Simulation summary

Compound & Symmetry & Case & Method & Result \\
\hline
PbSnO2 & P4/nmm, #129 & N_O (next to 4 Pb), +1.6% equibiaxial strain parallel to (001), N doping level 6.25% & PBE+D3(BJ) & length of lattice vector a 3.994 Å; c 9.618 Å; average distance from the dopant site to its 4 nearest neighbors 2.296 Å; atomic volume change ΔΩ/Ω_0 -0.444 % \\
Tl2FeGeTe4 & I-42m, #121 & - & DFT-PBEsol & length of lattice vector a 8.249 Å; c 6.876 Å; crystal density 7.436 g/cm³; avg. NN distance r_NN 2.800 Å; smallest interatomic separation 2.571 Å \\
ZrVS4 & P-6m2, #187 & P_S (next to 3 Zr), doped at 1 in 16, biaxially strained by +1% in the (0001) plane & PBE+D3(BJ) & length of lattice vector a 3.390 Å; c 11.49 Å; average distance from the dopant site to its 3 nearest neighbors 2.558 Å; atomic volume change ΔΩ/Ω_0 -1.329 % \\
Nb2WMo3 & Cmm2 & - & DFT-PBEsol & length of lattice vector a 3.166 Å; b-axis lattice constant 4.501 Å; c 13.49 Å; crystal density 11.36 g/cm³; avg. NN distance r_NN 2.710 Å; smallest interatomic separation 2.683 Å \\